Q: What does r²SCAN give for Bi13O20 (P23, #195)?
A: The net magnetic moment μ is 0.00 μB per atom.

Q: What does r2SCAN+rVV10 give for InGaTe2 (I-42d, #122)?
A: The net magnetic moment μ is 0.00 μB per atom.

Task: estimate the r²SCAN result for Ti2Os4ZnSi (R-3m, #166).
Answer: net magnetic moment μ 0.00 μB per atom

Q: What does r2SCAN+U give for Mg2VO3 (Fddd, #70)?
A: The net magnetic moment μ is 0.00 μB per atom.

Q: What does r2SCAN+rVV10 give for MgCdTeSe (R3m, #160)?
A: The net magnetic moment μ is 0.00 μB per atom.

Task: estimate the r²SCAN result for MgAl2SiAs4 (Pmc21, #26).
Answer: net magnetic moment μ 0.00 μB per atom

Q: What does r2SCAN+rVV10 give for Cs2NaNi3RhTe6 (R-3m, #166)?
A: The net magnetic moment μ is 0.00 μB per atom.

Task: estimate the r²SCAN result for La3Ti2Ge2Si2N11 (Pba2, #32).
Answer: net magnetic moment μ 0.00 μB per atom